F adatom on the bare α-Al2O3(0001) surface, adsorbate density 0.73 nm^-2 by rev-vdW-DF2//r²SCAN+rVV10 (remark: not checked against measurements; the gap nearly closes, so it's sensitive to the cell and method) -> binding energy to the surface (negative if bound) -3.84 eV, adsorption energy E_ads, with ½ E(F2) as the adsorbate reference -2.66 eV
Si2Cl6 adsorbed on bare Ru(0001), coverage 0.99 per nm², intact by vdW-DF2 (remark: the same calculation in r2SCAN+rVV10 missed its lab check; at best metastable, as a reacted form is lower in r2SCAN+rVV10) -> binding energy to the surface (negative if bound) -0.50 eV
AlCl3 on Ge(100)-(2×1) with each dimer atom capped by a single H, adsorbed without dissociation, 0.78/nm² by ωB97M-V//r²SCAN+rVV10 (remark: not checked against measurements; counts from the monomer, though the vapour can be largely dimers) -> binding energy to the surface (negative if bound) -0.91 eV
CF4 on the clean rutile TiO2(110) surface, adsorbed without dissociation, 0.87/nm² by r²SCAN+rVV10 (remark: not checked against measurements; depends on the slab's thickness) -> binding energy to the surface (negative if bound) -0.43 eV
Si(100)-(2×1) with one OH and one H on each dimer (OH all on the same side of the row) and adsorbed COS, adsorbed without dissociation, 0.85/nm² by r²SCAN+rVV10 (remark: not checked against measurements; at best metastable, as a reacted form is lower in r2SCAN+rVV10) -> binding energy to the surface (negative if bound) -0.27 eV
HfCp2Cl2 adsorbed on hydroxylated monoclinic HfO2(-111), with 2.3 terminal OH and 2.3 bridging OH per nm², adsorbed without dissociation, 0.76/nm² by HSE06-D3//r²SCAN+rVV10 (remark: not checked against measurements) -> binding energy to the surface (negative if bound) -1.96 eV
HCl adsorbed on the (0001) face of β-Si3N4 carrying 6.0 × 10¹⁴ cm⁻² OH and 6.0 × 10¹⁴ cm⁻² NH, adsorbed without dissociation, 0.67/nm² by r²SCAN+rVV10 (remark: not checked against measurements; the surface is metastable, as it has a lower form) -> binding energy to the surface (negative if bound) -0.36 eV
Si2Cl6 on Si-CH3-terminated α-cristobalite SiO2(101) (4.9 Si-CH3 per nm²), adsorbed without dissociation, 0.61/nm² by HSE06-D3//r²SCAN+rVV10 (remark: not checked against measurements) -> binding energy to the surface (negative if bound) -0.52 eV
Mo(CO)6 precursor or reactant on an unpassivated monoclinic ZrO2(-111) surface, adsorbed without dissociation, 0.75/nm² by HSE06-D3//r²SCAN+rVV10 (remark: not checked against measurements) -> binding energy to the surface (negative if bound) -1.56 eV
EtOH adsorbed on bare Rh(111), coverage 1.01 per nm², intact by vdW-DF2 (remark: the same calculation in r2SCAN+rVV10 missed its lab check) -> binding energy to the surface (negative if bound) -0.58 eV
BH2Cl* on Mo(111) by RPBE//rev-vdW-DF2 (remark: the same calculation in rev-vdW-DF2 missed its lab check; some starts fell apart, so it may be short-lived) -> ΔE_ads (negative for stable adsorption) -1.86 eV, energy of formation from BH3(g), HCl(g) and H2(g) -2.74 eV
TaCl5/Co(0001), clean surface, adsorbed without dissociation, 1.19/nm² by r²SCAN+rVV10 (remark: this method missed its lab check) -> binding energy to the surface (negative if bound) -3.04 eV